Q: What does r²SCAN on r²SCAN+rVV10 geometries give for a surface Hf atom (bonded to 7 O, and to O of the adsorbate; 2.3 Å below the adsorbate-free surface's top heavy atom) beside adsorbed atomic O on (-111)-oriented monoclinic HfO2 with a hydroxylated surface holding 2.3 terminal OH, 2.3 bridged OH and 2.3 H2O per square nanometre (θ = 0.76 nm⁻²)?
A: The ground-state q_Bader(Hf) is 2.65 e and the final-state Bader charge of Hf, including the core-hole charge is 2.79 e.

Q: What does r2SCAN meta-GGA give for a Hf-for-Ga substitution neighboring a Ca-for-Ga substitution (Hf_Ga–Ca_Ga) in beta-gallium oxide (charge 0, on the Ga site with 6 O at 1.94 to 2.07 Å, atom: Hf with 6 O at 1.96 to 2.16 Å, part of the defect)?
A: The Hf Bader charge q (ground state) is 2.63 e.

Q: What does r2SCAN meta-GGA give for a Hf atom (bonded to 4 O at 1.97 to 2.20 Å and 1 C at 2.19 Å; bonded to the added C; 2.9 Å into the monoclinic HfO2(001) from the electrode's outer plane) at C on O's site (2.2 Å into the monoclinic HfO2(001) from the electrode's outer plane) in a stack of m-phase HfO2(001) contacted on both sides by TaN(001) (remark: one small model of the interface; the stack has a lower, rebuilt form)?
A: The q_Bader(Hf) in the ground state is 2.38 e and the number of electrons gained by the core-ionized atom in bands within ~1 eV of EF is 0.27.

Task: estimate the r²SCAN on r²SCAN+rVV10 geometries result for a Hf atom (in C4H13HfN2O; bonded to O and 2 N, and to 2 O of the surface) of the adsorbed product of the step O-Hf(NMe2)3* + H2O → O-Hf(NMe2)2(OH)* + HNMe2 (earlier: Hf(NMe2)4 binds at O-H and loses NMe2 as HNMe2) on non-crystalline InGaZnO4 carrying 6.9 OH per nm² of surface (θ = 0.86 nm⁻²) (remark: one small patch, and a learned potential made the glass; the surface is metastable, as it has a lower form; the product may have lower forms).
Answer: ground-state q_Bader(Hf) 2.50 e, final-state Bader charge of Hf, including the core-hole charge 2.57 e and change in adsorbate Bader electron population from the ground state to the core-hole state (overestimates electron transfer) 0.37

Task: estimate the r2SCAN meta-GGA result for a Ti-for-Hf substitution neighboring a P-for-Si substitution (Ti_Hf–P_Si) in zircon-type hafnium silicate (defect charge of +1).
Answer: Bader charge on a single Hf atom at 4.6 Å from the defect centre 2.74 e and q_Bader(O) averaged over 2 atoms 4.6 Å from the defect center -1.48 e